Calculated properties

Crystal & Case & Theory & Remark & Result \\
\hline
one Sr adatom on free-standing monolayer 1H-MoS$_2$ with a 21.8° pentagon/heptagon tilt grain boundary (S-S bonded) & at the transition state for passing through & r2SCAN+rVV10 & - & sheet distortion energy (E$_{dist}$) 4.24 eV \\
rutile SnO$_2$ & P$_\text{O}$, net spin 0 μB at charge +7 and 1 μB at charge +6, in a metastable form at charge +6 & DD-r2SCAN & it has rearranged away from the named sites; one charge is never the lowest (negative U); an unsure charge correction; such barriers missed their lab check, and real ones can be far lower & classical hole-capture energy barrier from the crossing of the configuration-coordinate curves, initial charge +6 0.17 eV \\
an O vacancy near the interface of ZrO2/SiO2 on Si(001) & 1.7 Å into the amorphous SiO2 from interface 3, the second interface of SiO2 with ZrO2, at a site bonded to 2 Si & HSE06 hybrid DFT & one site in one model; one charge is only metastable; this method missed its lab check & +1/0 CTL with respect to the VBM of Si -0.89 eV; depth of the (+1/0) transition level below the Si conduction band edge 2.01 eV; E(+1/0) − E$_V$, with E$_V$ of amorphous ZrO$_2$ 2.41 eV; (+1/0) charge transition level below the CBM of amorphous ZrO$_2$ 2.65 eV; E(+1/0) − E$_V$, with E$_V$ of amorphous SiO$_2$ 2.94 eV; (+1/0) charge transition level below the CBM of amorphous SiO$_2$ 4.53 eV \\
clean monoclinic ZrO$_2$(001) & ordered monolayer of the carboxylic acid C11H5F17O2 (R-COOH → RCOO* + H*, R = 1H,1H,2H,2H-perfluorodecyl, H* on a surface anion) & BEEF-vdW on rev-vdW-DF2 geometries & not checked against measurements; the surface may rebuild to a lower form; a small difference, which magnifies errors; at one density or more, includes a rearrangement of the surface & ΔE$_{rxn}$ per additional molecule for a coverage change from 1.86 to 2.48 nm⁻² (exothermic if negative) -2.6 eV; ΔE$_{rxn}$ per additional molecule for a coverage change from 2.48 to 3.73 nm⁻² (exothermic if negative) -2.0 eV \\
reactant adduct in the vapor-phase ligand-exchange step RuF5 + Al(C2H5)3 → Ru(C2H5)F4 + Al(C2H5)2F & quartet PES & PBE0-D3(BJ)//ωB97X-D3(BJ) & not checked against measurements & H$_{rel}$ (298 K, separated reactants as zero) -247.0 kJ mol⁻¹ \\
non-polar orthorhombic (Pbcn) ZrO2 with Se on 3.12% of the anion sites & stress-free, Zr32O62Se2 cell & r2SCAN meta-GGA & not checked against measurements & energy above the polar orthorhombic phase (Pca2_1) 30.4 meV per formula unit \\
one V atom on substrate-free monolayer 1H-MoTe$_2$ with one vacant Mo site & where it lands & r2SCAN+rVV10 & - & q$_{Bader}$(V) 0.95 e; V magnetic moment (Hirshfeld) 2.95 Bohr magnetons; total spin magnetic moment 5 Bohr magnetons; nearest-neighbour V–Te distance 2.60 Å \\
CuCl (110) surface & ligand transfer Cl* + CH3COOH → CH3COO* + HCl, which hands CH3COO to a top Cu atom (originally bonded to 3 Cl), 1.60 nm² cell & rev-vdW-DF2//r2SCAN+rVV10 & r2SCAN+rVV10 missed its lab check on barriers; no saddle was found; the ligand ends on another atom; the product has a lower form; the whole slab distorted, so it may not be the real surface & activation barrier relative to the adsorbed state 1.43 eV \\